Calculated properties

When ZrOsAs [#189] is calculated with r2SCAN, the formation energy from the elements is -0.72 eV per atom. We ran r2SCAN on Ta5N6 [#193] and found that its magnetization M is 0.00 μB/atom. We ran r2SCAN on rock-salt ScBi [Fm-3m] and found that its density ρ is 7.77 g/cm^3, its E_coh per atom is 4.00 eV per atom and its density of states at the Fermi level is 0.15 per eV per atom. When SrZn3ZrN4 [#84] is calculated with r²SCAN with independent particles and HSE06's gap, where absorption reaches 1 per μm (remark: by direct transitions alone, 0.18 eV above the indirect gap), the E(α = 1 μm⁻¹) is 2.96 eV.